Q: What does DFT-HSE06 give for SrAg₂MnV₂O₈ in #15?
A: The calculated direct band gap is 3.32 eV and the D_calc is 5.08 g/cm^3.

Task: estimate the DFT-r2SCAN result for In₃Sn in #12.
Answer: cell volume per atom 27 A^3/atom

Q: What does DFT-r2SCAN give for Cu2MnI4 in I-42m?
A: The bulk modulus K is 22 GPa.

Task: estimate the DFT-HSE06 result for Rb₂MnSn₃O₈ in #160.
Answer: cell volume per atom 17 A^3/atom

When Ti3AlC2 (P63/mmc) is measured, the band gap is 0 eV (MAX phase, a metal, no gap).
Q: What does r²SCAN+DMFT at 600 K with a fixed double counting, paramagnetic give for titanium aluminum carbide 312 MAX phase?
A: The paramagnetic DMFT band gap is 0.0 eV, the mass renormalisation factor within DMFT is 1.10, the equal-time local moment from DMFT is 1.517 μB and the long-time local moment from DMFT is 0.00 μB.

Q: What does DFT-r2SCAN give for the (111) surface of Ti2C in Fd-3m?
A: The surface energy is 2.5 J/m2.

Task: estimate the DFT-r2SCAN result for NiSn in #194.
Answer: calculated band-gap energy 0.0 eV

Q: What does r²SCAN+DMFT at 600 K with a fixed double counting give for MnAl3 in I4/mmm (double counting: fixed, kelvin: 600)?
A: The percentage of magnetic-ion-derived states at the poorer edge of the DMFT gap E_g, reported as 0 if E_g is zero or set by a wide band is 0.00 %.

Q: What does DFT-r2SCAN give for Mn₂SiB₂ in #127?
A: The bulk modulus K is 168 GPa.

Task: estimate the r²SCAN+U result for Ga₄V₂O₉ in #165.
Answer: largest atomic magnetic moment 1.53 μB, magnetization 0.00 T and magnetic energy difference ΔE = E_other − E_FM (lowest-energy other order) -3 meV per magnetic atom

Q: What does DFT-HSE06 give for kyawthuite (BiSbO4) in C2/c?
A: The calculated band-gap energy is 4.3 eV.

Q: What does DFT-r2SCAN give for KNi₂S₂ in #139 (remark: the magnetic order is undecided)?
A: The total magnetic moment per atom is 0.6 Bohr magnetons per atom.